First-principles data

crystal & symmetry & functional & B0 [GPa] \\
\hline
ordered Nb0.5Ta0.5S1.75Te0.25 & Pm & r2SCAN+D3(BJ) & 47 \\